Computed values

The (2-10) surface of Ba24BeHf5O36 (P-1) was studied in r²SCAN, where its surface energy equals 0.6 J/m2. Within r2SCAN+rVV10, a (100)-oriented surface of alpha-Se₄N₄ is found to have a surface energy of 0.2 J/m2. A (001)-oriented surface of Y₂ZnSe₄ (Pnma, #62) was studied in r2SCAN+rVV10, where its surface energy equals 0.7 J/m2. Within r2SCAN+rVV10, a (001)-oriented surface of NdNiSi (P4/nmm, #129) (spin polarization neglected) is found to have a surface energy of 0.7 J/m2. The (115) surface of Zr2AlGeSi2 (Amm2) was studied in r²SCAN, where its surface energy equals 1.7 J/m2. The (11-28) surface of CaSe (P63/mmc) was studied in r²SCAN, where its surface energy equals 0.7 J/m2. Within r2SCAN+rVV10, a (321)-oriented surface of Mg₅Sn₃P₆Te₂ (I4̄3m, #217) (remark: perhaps lowered by a distortion) is found to have a surface energy of 0.9 J/m2. The (1-20) surface of Zn8Ga4TaSb3N16 (P1) was studied in r²SCAN, where its surface energy equals 1.3 J/m2. In the lab, Ti (P63/mmc) shows a mean surface energy of 1.7 J/m². The (0001) surface of α-Ti (P63/mmc) was studied in r²SCAN, where its surface energy equals 2.2 J/m2. A (001)-oriented surface of NaScHfSe₄ (P2₁/m, #11) was studied in r²SCAN (remark: may be polar), where its surface energy equals 0.6 J/m2. The (331) surface of Gd2Zr2O7 (Fd-3m) was studied in r²SCAN, where its surface energy equals 1.2 J/m2. A (010)-oriented surface of LaPtAuSn₂ (P2₁/m, #11) was studied in r²SCAN, where its surface energy equals 1.0 J/m2. A (111)-oriented surface of Y₂GeSi (P2₁/m, #11) was studied in r²SCAN, where its surface energy equals 1.1 J/m2. Within r²SCAN, a (111)-oriented surface of MoCo₂Zn (Fm3̄m, #225) is found to have a surface energy of 2.7 J/m2. Within r²SCAN, a (101̄1)-oriented surface of YFe₃ (R3̄m, #166) is found to have a surface energy of 1.7 J/m2. Within r²SCAN, the (21-31) surface of La3Ni2RuAl3 (P-62m) (no spin) is found to have a surface energy of 1.1 J/m2. Within r²SCAN, the (310) surface of Mg2Cu3Be (P4332) is found to have a surface energy of 1.6 J/m2. A (110)-oriented surface of ReIrGa₅Si (C2/m, #12) was studied in r²SCAN, where its surface energy equals 1.1 J/m2. Within r²SCAN, a (130)-oriented surface of Ni₃InN (Cmcm, #63) (spin polarization neglected) is found to have a surface energy of 0.8 J/m2. A (010)-oriented surface of Mg₅O₄Te (Cmcm, #63) was studied in r²SCAN, where its surface energy equals 0.0 J/m2. The (01-15) surface of Sr2Cd(PO4)2 (R3) was studied in r²SCAN, where its surface energy equals 0.7 J/m2. A (021)-oriented surface of Al₂CS (C222, #21) was studied in r²SCAN, where its surface energy equals 1.6 J/m2. The (10-14) surface of Ag2Ta4O11 (R-3c) (another cut) was studied in r2SCAN+rVV10, where its surface energy equals 1.4 J/m2. Within r²SCAN, the (010) surface of SrCa3Lu8O16 (Pmc21) is found to have a surface energy of 1.0 J/m2.